Simulation summary

dissociation of gaseous Mo(CO)(PF3) into Mo(PF3) and CO by ωB97M-V//ωB97X-D3(BJ) (remark: not checked against measurements; a ground state's spin is unsure) => bond strength (BDE, 0 K) 1.68 eV
clean TiN(100), bis(ethylbenzene)molybdenum adsorbed on a full inhibitor layer of pyridine (bound by pyridine → C5H4N* + ½ H2; 4.5 per nm²), less one molecule per cell,, 1.78 nm² cell by optB88-vdW//r²SCAN+rVV10 (remark: not checked against measurements; a structure isn't fully relaxed) => non-dissociative adsorption energy (negative if bound) -0.89 eV
a-InGaZnO4 (cooling rate 270 K/ps), Zn atom (bonded to 4 O; 2.67 Å from the defect) at interstitial H (charge +1; as a hydroxyl; nearest metals In at 2.5 Å, Zn at 2.5 Å, Zn at 2.7 Å, Zn at 2.7 Å and In at 2.7 Å) by r²SCAN (remark: such values missed their lab check; a learned potential made the glass) => zinc-67 quadrupolar coupling C_Q 25.7 MHz, asymmetry parameter of the nuclear quadrupole interaction 0.55
β-Si3N4(0001) surface terminated with 6.0 OH nm⁻² and 6.0 NH nm⁻², reaction O-H* + HfCl4 → O-HfCl3* + HCl at a full inhibitor layer of bis(dimethylamino)dimethylsilane (bound by SiMe2(NMe2)2 + H* → SiC4H12N* + C2H7N; 2.0 per nm²), less one molecule per cell,, 1.50 nm² cell by rev-vdW-DF2//r²SCAN+rVV10 (remark: not checked against measurements; the slab has a lower form) => reaction energy from the separated reactants to the separated products -0.15 eV
gas-phase dissociative ionization e⁻ + Co(allyl)(CO)3 → Co(allyl)(CO)2 + CO⁺ + 2 e⁻ by B2GP-PLYP-D3(BJ)//ωB97X-D3(BJ) (remark: not checked against measurements) => thermochemical threshold at 0 K 15.63 eV
Cu adatom on fcc Cu(110), ideal cut by RPBE + transition-state theory with r²SCAN vibrations (remark: the same calculation in r2SCAN missed its lab check) => log10 D of the defect itself, not weighted by its concentration, in cm²/s at 300 °C along [-110] -4.7, log10 of the mass-transfer surface diffusivity δs·Ds in cm^3/s along [-110] at 100 °C -17.5, log10 of the mass-transfer surface diffusivity δs·Ds in cm^3/s along [-110] at 300 °C -14.7, log10 of the mass-transfer surface diffusivity δs·Ds in cm^3/s along [-110] at 400 °C -14.0
chlorinated monoclinic HfO2(-111), with 9.2 Cl per nm², reaction Hf* + 4 Cl* + 2 HBr(g) → Hf vacancy + HfCl2Br2(g) + 2 HCl(g) at a top Hf atom (originally bonded to 4 O and 3 Cl), 1.31 nm² cell by RPBE//r²SCAN+rVV10 (remark: r2SCAN+rVV10 missed its lab check on which materials etch; includes the strain of a crowded layer; may include a rearrangement of the surface) => overall ΔE per removed atom -2.42 eV
Si(100)-(2×1), with one Cl on each dimer atom, one impact of a neutral 5 eV Cl atom, incident along the normal, aimed at a point 0.1 Å from the highest Si atom, on a line that passes 0.75 Å from Cl 1.9 Å above the top and 0.10 Å from Si at the top, slab at 0 K, depths below the host's highest atom, negative above it by r²SCAN molecular dynamics (remark: one trajectory, not a mean) => depth of the impinging particle after 1.3 fs of simulation time -5.57 Å, depth of the impinging particle after 13.1 fs of simulation time -4.94 Å, depth of the impinging particle after 24.9 fs of simulation time -4.31 Å, depth of the impinging particle after 37.4 fs of simulation time -3.69 Å, depth of the impinging particle after 44.2 fs of simulation time -3.44 Å, depth of the impinging particle after 60 fs of simulation time -3.17 Å
the gas-phase ion-pair formation e⁻ + Ir(MeCp)(CO)2 → Ir(CO)2⁻ + MeCp⁺ + e⁻ by B2GP-PLYP-D3(BJ)//ωB97X-D3(BJ) (remark: not checked against measurements; a ground state's spin is unsure) => thermochemical threshold at 0 K 9.90 eV
Ti6O (space group P-31c), r2SCAN structure by PBEsol => resistivity–mean free path product for transport along a, constant-λ approximation 28.1 ×10⁻¹⁶ Ω m², ρλ along the c axis at constant λ 20.8 ×10⁻¹⁶ Ω m², resistivity scaling figure of merit ρλ (constant-λ approximation, from orientation-averaged σ) 25.2 ×10⁻¹⁶ Ω m²
Ruddlesden-Popper-type Ba3Hf2O7, (001) film at +2% biaxial strain, space group Cmcm, the ideal Ruddlesden-Popper cell's axes a ≤ b by PBEsol (remark: the same calculation in r2SCAN+rVV10 missed its lab check; functionals give different space groups; r2SCAN+rVV10 missed a lab check of how strain shifts anatase's soft mode) => soft-mode frequency along the a axis 76 1/cm, b-axis soft-mode frequency 76 1/cm, wavenumber of the soft transverse optical phonon polarised along c 117 1/cm, soft-mode fraction of the ionic dielectric constant along a 0.43, relative weight of the soft mode in the phonon part of the permittivity (E ∥ b) 0.43, relative contribution of the soft mode to the lattice dielectric constant along c 0.28
amorphous SiBCN with 8 at.% H (Si28B24N54C8H10 model), reaction Si-N + H2 → Si-H + H-N of one molecule with one Si-N bond, at one 1.75 Å bond picked as typical, with the attacked Si bonded to 4 N, and the leaving N to 1 B and 2 Si at angles of 109° and 129° to the bond by transition-state theory on r²SCAN+rVV10 (remark: not checked against measurements; the glass is a bond-switching model; this glass's gap and easiest reactions may be those of defects; may be several orders of magnitude too high; the attacked bond doesn't fully break; no tunnelling or back reaction) => log10 rate coefficient (s⁻¹, molecule already at the bond, 25 °C) -32.7, base-10 logarithm of the per-bond reaction rate in s⁻¹ under equilibrium with the gas phase (p = 1 bar, T = 25 °C) -45.9
gas-phase reaction SiCl3(OiPr) → SiCl3(OH) + propene by transition-state theory on PBE0-D3(BJ) (remark: not checked against measurements) => log10 of the first-order rate coefficient at the high-pressure limit, in s⁻¹, at 200 °C -10.3, log10 of the first-order rate coefficient at the high-pressure limit, in s⁻¹, at 300 °C -6.0, log10 of the first-order rate coefficient at the high-pressure limit, in s⁻¹, at 400 °C -3.0
m-phase ZrO2(001) on an amorphous SiO2 layer, Zr atom (bonded to 7 O at 2.07 to 2.35 Å; 6.3 Å into the monoclinic ZrO2 from the interface) in a stack by r²SCAN ΔSCF on HSE06 geometries (remark: atoms' shifts narrowly missed their lab check; one small model of the interface) => Zr 3d binding energy shift with respect to the average peak position within the monoclinic ZrO2 0.00 eV
gaseous Ir(O)H2⁺, triplet, cation of: dihydridooxoiridium by r²SCAN-D4//ωB97X-D3(BJ) (remark: the singlet is spin-contaminated, so the true gap is probably about twice this) => singlet energy relative to the triplet (without ZPE) 0.31 eV
single Ni adatom on θ-TaN(0001), with a full layer of NH in the places of the next N by rev-vdW-DF2 (remark: an idealized termination) => d_min(adatom–N) at the saddle point of the lowest-energy hopping path 1.97 Å, vertical distance above the clean surface's outermost atom at the saddle of the minimum-barrier hop 0.19 Å, net Bader charge at the saddle point of the lowest-energy hopping path 0.46 e, magnitude of the adatom's Hirshfeld magnetic moment (spin only) at the easiest hop's transition state 0.83 Bohr magnetons